La substituting for Si (LaSi) in 3C-silicon carbide was studied in r²SCAN with HSE06 band edges (remark: this method missed its lab check on levels), where its zero-phonon line for hole capture in charge state -1 equals 1.52 eV, its lattice reorganization energy λ (h⁺ capture, initial q = -1) equals 0.43 eV, its average vibrational quantum for hole capture by a center of charge -1 equals 48 meV, its HR factor S, lower limit (h⁺ capture, charge state -1) equals 8.9, its ΔE$_{b}$ (classical, nonradiative hole capture, q = -1) equals 0.70 eV and its 300 K emission peak width (FWHM) for capture of a VBM hole by the -1 charge state equals 0.39 eV.